DFT results

GGA-PBEsol gives B20 manganese monosilicide(001) surface in P2<sub>1</sub>3 (4.5 Å film) a surface energy of 2.4 J/m2. GGA-PBEsol gives a film with its surfaces parallel to the (110) planes of iron monoaluminide (about 8 Å thick, with Sn for the outermost Al) a work function of 4.3 eV.